DFT results

- Pu$_{2}$PaK$_{3}$S$_{6}$ [C2/m, No. 12]: r2SCAN+rVV10 electrons per atom (filled shells, Pu 5f) 5.5, band centre from the Fermi level (filled shells, Pu 5f) -0.92 eV, electrons per atom (filled shells, S 3p) 4.7, band centre from the Fermi level (filled shells, S 3p) -3.94 eV
- Ga$_{4}$Ir$_{2}$ScY [Amm2, No. 38]: r2SCAN electrons per atom (filled shells, Y 4d) 2.1, band centre from the Fermi level (filled shells, Y 4d) -2.88 eV, electrons per atom (filled shells, Sc 3d) 1.7, band centre from the Fermi level (filled shells, Sc 3d) -2.08 eV, electrons per atom (filled shells, Ir 5d) 8.1, band centre from the Fermi level (filled shells, Ir 5d) -2.73 eV
- Sn$_{2}$AlBa [Cmcm, No. 63]: r2SCAN electrons per atom (filled shells, Sn 5p) 3.1, band centre from the Fermi level (filled shells, Sn 5p) -2.63 eV
- OsGaO$_{4}$ [I4$_{1}$md, No. 109]: r2SCAN electrons per atom (filled shells, Ga 4s) 0.5, band centre from the Fermi level (filled shells, Ga 4s) -7.56 eV, electrons per atom (filled shells, Ga 4p) 0.7, band centre from the Fermi level (filled shells, Ga 4p) -5.78 eV, electrons per atom (filled shells, Os 5d) 5.3, band centre from the Fermi level (filled shells, Os 5d) -4.79 eV
- SnAgP$_{2}$Se$_{6}$ [C2, No. 5]: r2SCAN+rVV10 electrons per atom (filled shells, Se 4p) 4.4, band centre from the Fermi level (filled shells, Se 4p) -3.33 eV
- Y2AuZn3Ga4 [P-4m2]: r2SCAN electrons per atom (filled shells, Y 4d) 2.3, band centre from the Fermi level (filled shells, Y 4d) -2.32 eV, electrons per atom (filled shells, Au 5d) 9.5, band centre from the Fermi level (filled shells, Au 5d) -5.26 eV, electrons per atom (filled shells, Zn 3d) 9.9, band centre from the Fermi level (filled shells, Zn 3d) -7.77 eV
- SrBa$_{2}$Li$_{4}$P$_{4}$ [Immm, No. 71]: r2SCAN electrons per atom (filled shells, Ba 5p) 6.0, band centre from the valence band top (filled shells, Ba 5p) -13.10 eV, electrons per atom (filled shells, P 3p) 4.7, band centre from the valence band top (filled shells, P 3p) -1.77 eV
- Rh6ZnAs4 [P-6m2]: r2SCAN electrons per atom (filled shells, Rh 4d) 8.3, band centre from the Fermi level (filled shells, Rh 4d) -2.84 eV, electrons per atom (filled shells, Zn 3d) 10, band centre from the Fermi level (filled shells, Zn 3d) -7.53 eV, electrons per atom (filled shells, As 4s) 1.6, band centre from the Fermi level (filled shells, As 4s) -12.42 eV